Simulation summary

Compound  Symmetry  System  Theory  Shortest C-Rh distance [Å]  Distance of C from the nearest ideal Rh site (a vacated one) [Å]
Rh  Fm-3m  bound vacancy–carbon pair, C next to 5 Rh  r²SCAN  1.97  1.85